## CoGe2Mn2Ni (space group No. 187), (0001) biaxial strain, ε = -0.5%
rev-vdW-DF2 results
cell volume per atom: 12.1 Å3/atom

## Nb2O6PbSn (space group No. 123)
DFT-LDA results
cell volume per atom: 12.9 Å3/atom

## Cs3O8Ta (space group No. 121), (110) biaxial strain, ε = -1.5%
HSE06@PBE results
calculated lowest direct bandgap: 5.607 eV

## ordered SnS0.6Se1.4 (space group No. 8), biaxially strained by +2.4% in the (010) plane, cell otherwise fixed
PET-OMat-S+D3(BJ) (machine-learned potential) results
energy relative to the unstrained structure: 7.116 meV per atom
mean in-plane stress (negative in compression): 1.793 GPa

## Ti2YScO6 (space group P3m1)
r2SCAN meta-GGA results
total magnetic moment per atom: 0.20 Bohr magnetons per atom

## ordered W0.5Mo0.5S2, ultrathin sheet
DFT-LDA results
VBM depth below vacuum: 6.04 eV

## HfTi5Si6 (space group Pmmm)
GGA-PBE results
D(E) averaged from about 0.4 eV below to about 0.4 eV above E_F: 0.601 states/eV per atom

## Cr3MoN2 (space group No. 44)
GGA-PBE results
cell volume per atom: 10.4 Å3/atom

## CaCo2HfO6 (space group No. 155)
BLYP results
CBM effective mass: 2.88 m_0

## BaO6PbTi2 (space group No. 38)
SevenNet-l3i5+D3(BJ) (machine-learned potential) results
cell volume per atom: 12.9 Å3/atom

## BrF2Na (space group No. 166)
PBEsol+D3(BJ) results
minimum optical phonon frequency ω_min at the Γ point (imaginary modes negative): -72.82 cm^-1

## Al2AsGa2P3 (space group No. 6), (100) biaxial strain, ε = +2.4%
GGA-PBEsol results
CBM effective mass: 0.11 m_0

## silicon(IV) sulfide (SiS2) (space group No. 14), (100) biaxial strain, ε = +1.5%
PBE+D3(BJ) results
minimum optical phonon frequency ω_min at the Γ point (imaginary modes negative): 79.94 cm^-1

## Ga2SiTe (space group P3m1)
PBE+D4 results
remark: without LO-TO splitting
top zone-centre optical mode: 379 cm^-1

## AgAl3 (space group No. 12), (001) biaxial strain, ε = -0.8%
GGA-PBEsol results
longest Al–neighbour distance in the first coordination sphere: 2.898 Å
lattice strain perpendicular to the (001) planes: 0.925 %

## rock-salt NaBr (space group Fm-3m)
revPBE results
ΔE_f: -1.71 eV atom⁻¹
observed: formation enthalpy -361.4 kJ/mol (B1, 298 K)

## ferroelectric lithium metaniobate
PBE0@PBE results
calculated lowest direct bandgap: 6.171 eV
observed: smallest direct gap 3.8 eV (single crystal, optical absorption)

## CoFe3Ni5Pt3 (space group No. 47)
WC results
total magnetic moment per atom: 1.24 Bohr magnetons per atom

## EuPd2Sn2 (space group P4/nmm), +0.75% biaxial strain in the (100) plane
GGA-PBEsol results
largest single-site spin moment (m_max): 6.520 μ_B
energy relative to the unstrained structure: 0.858 meV per atom
mean in-plane stress (negative in compression): 0.829 GPa

## tin(II) selenide (SnSe) (space group No. 131)
PET-OMat-S (machine-learned potential) results
Voigt–Reuss–Hill shear modulus: 7.12 GPa
Hill-averaged Young's modulus: 19.85 GPa
C11: 36.25 GPa
C12: 13.84 GPa
C13: 28.89 GPa
C33: 127.5 GPa
observed: SnSe (Pnma): Young's modulus 26.4 GPa (ultrasonic pulse echo); SnSe (α, Pnma): shear modulus 16 GPa

## FeSi-type ruthenium monosilicide (space group No. 198)
MACE-MPA-0 (machine-learned potential) results
cell volume per atom: 13.2 Å3/atom

## CuGaMnPt (space group No. 216)
GGA-PBE results
D(E) averaged from about 0.2 eV below to about 0.2 eV above E_F: 0.477 states/eV per atom
average v_F: 5.963 10⁵ m/s
spin polarization around the Fermi energy: -24.72 %
largest single-site spin moment (m_max): 3.617 μ_B

## ordered Zr0.5Ti0.5N (space group No. 10), [001] axis strained uniaxially by +2.4%
optB86b-vdW results
calculated band gap E_g: 0.00 eV

## Hf2MoCN2 (space group Imm2)
r2SCAN meta-GGA results
D(E) averaged from about 0.2 eV below to about 0.2 eV above E_F: 0.363 states/eV per atom